First-principles data

Q: What does PET-MAD-S 1.6 (machine-learned potential) give for W<sub>2</sub>CuAl<sub>5</sub> (P4/mmm, #123) ((110)-plane biaxial strain: -0.8%)?
A: The strain energy per atom is 2.396 meV atom⁻¹ and the average of the two in-plane principal stresses (tension taken as positive) is -3.282 GPa.

Task: estimate the GGA-PBEsol result for GeSnO4 (Cmmm) (+3% uniaxial strain along [010], other dimensions held).
Answer: strain energy per atom 11.46 meV atom⁻¹ and axial stress under uniaxial loading (tensile positive) 11.29 GPa